First-principles data

PBEsol+SOC predicts that CoNi3Cu2 (P3m1) has a density of states N(E) averaged over approximately E_F ± 0.2 eV of 0.988 states/eV per atom, a highest spin moment of any atom of 1.675 μB and a maximum absolute m_orb over all atomic sites of 0.075 μB.
HSE06 gives V4AlC2P (P-6m2) an atomic volume of 11 Å^3/atom.
PBEsol gives FrTl2NbS4 (I-42m) (-0.8% uniaxial strain along [110]) an atomic volume of 31 Å^3/atom.
PBEsol gives YCoC2 (Amm2) an atomic volume of 12 Å^3/atom.
GFN1-xTB (tight binding) gives Mo4TeSSe6 (Cm) (remark: doubtful: it relaxed to a cell whose proportions differ from the given one's by over 8%) an atomic volume of 20 Å^3/atom.
HSE12s gives Y3Sc2In2N7 (I4/mmm) an atomic volume of 13 Å^3/atom.
PBEsol predicts that Hf3TaC2N2 (P4/mmm) (on the lattice of Hf3ZrC2N2) has a basal-plane resistivity due to electron-phonon scattering at room temperature of 26.42 μΩ-cm, an e-ph resistivity at room temperature (I ∥ c) of 24.84 μΩ-cm, a λ_ep of 0.858 and a mean free path of electrons at room temperature of 4.239 nm.
PET-OMAD-S (machine-learned potential) gives Zr2VB4 (Immm) (+2.4% biaxial strain in the (001) plane, other dimensions held) a lowest zone-centre optic mode frequency (negative when imaginary) of 179.2 cm⁻¹.